Q: What does LAK on r2SCAN geometries give for an O atom (bonded to 3 Ga; 3.93 Å from the defect) at interstitial H (charge -1; as H on metal; nearest metals Zn at 1.7 Å, Zn at 1.8 Å, Ga at 3.3 Å, In at 3.5 Å and In at 3.6 Å) in a-InGaZnO₄ (low density, 5.24 g/cc) (remark: such values missed their lab check; a learned potential made the glass; usually not the lowest form at this charge; includes a lasting rearrangement of the glass)?
A: The quadrupole coupling C_Q of ¹⁷O is 4.77 MHz.